Computed values

* CsRbCd2Bi2 [P4mm]: PET-MAD-S 1.6 (machine-learned potential) bulk modulus 17 GPa
* C5 Ta1 Ti3 W1 [R3m, No. 160], lattice fixed to that of ZrWTi3C5: r²SCAN mean distance to the nearest neighbour 2.201 Å, mean distance from the Ta site to its 6 nearest neighbours 2.225 Å
* ordered W0.75Mo0.25O3 [I4mm, No. 107]: EV93 (remark: doubtful) extinction coefficient at 589 nm 0.595
* Co1 Ni5 O8 [F-43m, No. 216]: GGA-PBEsol (remark: doubtful) net magnetic moment 0.07 μB/atom
* YRh2Al2 [I4/mmm], on the lattice of YCo2Al2: MACE-MPA-0 (machine-learned potential) shear modulus (Hill average) 34.31 GPa, Young's modulus (Hill average) 97.47 GPa, elastic constant C11 244.2 GPa, elastic constant C12 154.9 GPa, elastic constant C13 202.3 GPa, elastic constant C33 280.1 GPa
* Hg2 Mg2 Te5 Zn1 [I-4m2, No. 119]: HSE theoretical band gap 1.37 eV
* ε-Au3In, (001) plane strained biaxially by +2.25%, remaining dimensions unchanged: r²SCAN mean distance to the nearest neighbour 2.955 Å, shortest distance from In to its first shell of neighbours 2.960 Å, longest distance from In to its first shell of neighbours 3.081 Å
* RbK2Cu3P2 [R-3m]: r²SCAN elastic constant C13 22.25 GPa, elastic constant C33 54.51 GPa, elastic constant C44 19.40 GPa, Poisson's ratio (Hill average) 0.283, longitudinal speed of sound in a polycrystal 3.681 km/s, transverse speed of sound in a polycrystal 2.026 km/s